Simulation summary

Formula	Symmetry	Theory	Shear modulus (Hill average) [GPa]	Young's modulus (Hill average) [GPa]	Elastic constant C11 [GPa]	Elastic constant C12 [GPa]	Elastic constant C13 [GPa]	Elastic constant C33 [GPa]
Mg4P2O	I4/mmm	MACE-MPA-0 (machine-learned potential)	48.30	122.5	166.1	45.69	50.59	168.4